Calculated properties

GGA-PBEsol gives MoCu8 in I4/mmm a formation energy from the elements of 0.16 eV atom⁻¹.
BLYP gives Mg2Fe3Ga in R-3m (remark: doubtful: it includes the strain energy of another functional's geometry) a formation energy from the elements of 0.00 eV atom⁻¹.
rVV10 gives Sn4Te3SeH4I4 in R3m a formation energy from the elements of -0.05 eV atom⁻¹.
MACE-MPA-0 (machine-learned potential) gives CdSn2O3 in P4mm (remark: doubtful: it includes the strain energy of another functional's geometry) a formation energy from the elements of -1.21 eV atom⁻¹.
r²SCAN predicts that Hf2InO in P63/mmc has a formation energy from the elements of -1.36 eV atom⁻¹.
DFT-LDA gives ordered WReS2.5Te1.5 in P3m1 (remark: doubtful: it includes the strain energy of another functional's geometry) a formation energy from the elements of -0.48 eV atom⁻¹.
HSE predicts that Ti4C3O in R-3m has a formation energy from the elements of -1.46 eV atom⁻¹.
MACE-MPA-0 (machine-learned potential) predicts that MoGa in I41/amd has a formation energy from the elements of 0.10 eV atom⁻¹.